DFT results

RbCrO3Cl in P21/c, neutral Li interstitial, 24-atom cell by r²SCAN -> largest atomic shift in the host crystal 0.549 Å
Pd3YSe4 in Pm-3n, no. 223, neutral point defect O_{i}, 32-atom cell by r²SCAN -> largest atomic shift in the host crystal 0.054 Å
WTi3 in Cmcm, no. 63, neutral point defect Vac_{W}, 32-atom cell by r²SCAN -> largest atomic shift in the host crystal 0.306 Å
MnFeAl2 in Cmcm, neutral Mn vacancy, 32-atom cell by PBEsol -> largest atomic shift in the host crystal 0.132 Å
MoSi in P4/nmm, neutral H interstitial, 32-atom cell by r²SCAN -> largest atomic shift in the host crystal 0.062 Å
Al12Mo in Im-3, no. 204, neutral point defect Al_{i}, 52-atom cell by r²SCAN -> largest atomic shift in the host crystal 0.446 Å
HgAg2Br2I2 in P2, no. 3, neutral point defect Hg_{i}, 28-atom cell by PBEsol -> largest atomic shift in the host crystal 0.683 Å
Bi3SbSTe5 in Cm, no. 8, neutral point defect Cu_{i}, 30-atom cell by rVV10 -> largest atomic shift in the host crystal 0.242 Å
CsClF2 in C2/m, no. 12, neutral point defect Cl_{i}, 32-atom cell by r²SCAN -> largest atomic shift in the host crystal 0.610 Å
RhCs3F6 in R-3, no. 148, neutral point defect Rh_{i}, 30-atom cell by r²SCAN -> largest atomic shift in the host crystal 0.595 Å
CuN3C3H4Cl in P-1, no. 2, neutral point defect Cu_{i}, 24-atom cell by rVV10 -> largest atomic shift in the host crystal 0.930 Å
ZnSr in Pnma, no. 62, neutral point defect Vac_{Zn}, 32-atom cell by r²SCAN -> largest atomic shift in the host crystal 0.178 Å